Within ωB97M-V/SMD//B3LYP-D4, the third transition state in the aqueous cleavage of the Ge-O bond of GeF3-OSi(OH)3 (a cluster model of a silicate of Ge) by H2O2 (keeping its O-O bond) (3 further explicit waters, etchant at 1 mol/L, associative path; at this point: 2 H transfers) is found to have a Ge-O Wiberg bond order (bond to the leaving group) of 0.45, an intrinsic atomic orbital partial charge on the central germanium atom of 1.81 e and an IAO atomic charge on the departing O atom of -0.90 e.
Within ωB97M-V/SMD//B3LYP-D4, the second transition state in the aqueous cleavage of the Ge-O bond of Ge(SiH3)3-OH (a cluster model of SiGe) by HF with H3O⁺ (3 further explicit waters, etchant at 1 mol/L, its parts already together, associative path; at this point: H transfer) is found to have a Ge-O Wiberg bond order (bond to the leaving group) of 0.17, an intrinsic atomic orbital partial charge on the central germanium atom of 0.32 e and an IAO atomic charge on the departing O atom of -0.75 e.
the first transition state in the aqueous cleavage of the Ge-O bond of Ge(OH)3-OGe(OH)3 (a cluster model of GeO2) by HF2⁻ (1 further explicit water, etchant at 1 mol/L, associative path; at this point: Ge-F forms) was studied in ωB97M-V/SMD//B3LYP-D4, where its Ge-O Wiberg bond order (bond to the leaving group) equals 0.72, its intrinsic atomic orbital partial charge on the central germanium atom equals 1.76 e, its IAO atomic charge on the departing O atom equals -0.94 e and its WBI(Ge–F, forming) equals 0.16.
the fourth intermediate in the aqueous cleavage of the Ge-O bond of GeF3-OSi(OH)3 (a cluster model of a silicate of Ge) by OH⁻ (3 further explicit waters, etchant at 1 mol/L, associative path; at this point: adduct) was studied in ωB97M-V/SMD//B3LYP-D4, where its Ge-O Wiberg bond order (bond to the leaving group) equals 0.56, its intrinsic atomic orbital partial charge on the central germanium atom equals 1.77 e and its IAO atomic charge on the departing O atom equals -1.02 e.